Compound & System & Functional & Remark & Core-level Cr 2p3/2 binding energy (from the Fermi level, calibrated to one measured line) [eV] \\
\hline
clean (0001) surface of ruthenium & Cr atom (bonded to 6 C, and to 3 Ru of the surface) of intact adsorbed Cr(CO)6, adsorption density 0.99 nm⁻² & PBEsol ΔSCF on r²SCAN+rVV10 geometries & its lab check passed, but had no case like this; its calibration, in a metal, may not carry over; at best metastable, as a reacted form is lower; less sure for a transition metal in a compound & 574.33 \\